Computed values

Calculations on the (010) LuY2Ni surface (Pnma, No. 62) with RPBE (remark: on (010), next to Y) yield a barrier to splitting gaseous CH4 in RPBE of 0.79 eV and a transition-state energy for splitting CH4 in RPBE of 0.79 eV.
With RPBE, we obtain for the (01-12) surface of strontia (SrO) (P-3m1, No. 164) (remark: on (01−12), C next to Sr, H to O and Sr) a barrier to splitting gaseous CH4 in RPBE of 0.56 eV and a transition-state energy for splitting CH4 in RPBE of 0.56 eV.